Computed values

r2SCAN+D3(BJ)-ATM predicts that Zn at the As position in orthorhombic La₂Pt₃As (Fmmm, no. 69) (1 out of 6) has a N(E) within ~0.4 eV of EF of 0.476 states/eV per atom.
HSE12 predicts that a (112̄0) slab of rhombohedral NaF₃ (R3̄m, no. 166) (3.7 Å thick layer) has a calculated band gap of 5.30 eV.
DFT (r2SCAN) gives Li at the Na position in rhombohedral sodium hexafluorobismuthate (NaBiF₆) (R3̄, no. 148) (1 out of 4) a substitution energy E_sub of 0.05 eV.
DFT (PBEsol) predicts that rhombohedral Ag₃Al₄ (R3̄m, no. 166) has a mean atomic volume of 16.3 Å3/atom.